{"compound": "4H-SiC", "system": "interstitial Mg (Mg_i), 4H, q = +2, without phonon-carrier scattering, n_def = 1×10²⁰ cm⁻³", "method": "PBEsol (partly with r²SCAN force constants) + T-matrix and Boltzmann transport", "remark": "the same calculation in r2SCAN missed its lab check on dopants that give free carriers; the defect's scattering is probably a little low; from a small supercell, whose images affect the defect strongly", "mean phonon-defect scattering rate from the force-constant change alone (2 THz) [ns⁻¹]": 0.064, "mean phonon-defect scattering rate from the force-constant change alone (3 THz) [ns⁻¹]": 0.35, "mean phonon-defect scattering rate from the force-constant change alone (4 THz) [ns⁻¹]": 1.2, "mean phonon-defect scattering rate from the force-constant change alone (6 THz) [ns⁻¹]": 8.4, "mean phonon-defect scattering rate from the force-constant change alone (8 THz) [ns⁻¹]": 73, "mean phonon-defect scattering rate from the force-constant change alone (12 THz) [ns⁻¹]": 160}